hexagonal NaBrF2 (space group #194), at p = 16 GPa by r2SCAN meta-GGA => (V − V0)/V0 -23.75 %
tetragonal SnGe4C (space group #119), at p = 3 GPa by r2SCAN meta-GGA => (V − V0)/V0 -3.442 %
Cd3ZnSe4 (space group R3m), at 2 GPa by HSE06 hybrid DFT => (V − V0)/V0 -3.482 %
wurtzite ZnS, at p = 4 GPa by r2SCAN meta-GGA => (V − V0)/V0 -4.473 %
Ga6Se5S (space group P3m1), at 6 GPa by r2SCAN+D3(BJ) => (V − V0)/V0 -11.83 %
Zr2RuIn (space group P4/mmm), at 16 GPa by r2SCAN meta-GGA => (V − V0)/V0 -9.894 %
trigonal SnZrSSe3 (space group #156), at p = 2 GPa by HSE06+D3 => (V − V0)/V0 -7.071 %
AlHf4N4 (space group I4/m), at 16 GPa by r2SCAN meta-GGA => (V − V0)/V0 -6.246 %
Mg2Pb2SnS5 (space group R3m), at 3 GPa by r2SCAN meta-GGA => (V − V0)/V0 -4.124 %
rhombohedral SnPbO3 (space group #148), at p = 9 GPa by r2SCAN meta-GGA => (V − V0)/V0 -16.22 %
rhombohedral Ru4GeSi3 (space group #146), at p = 4 GPa by r2SCAN meta-GGA => (V − V0)/V0 -1.782 %
r-BN (space group #160), at p = 3 GPa by r2SCAN+rVV10 => (V − V0)/V0 -5.747 %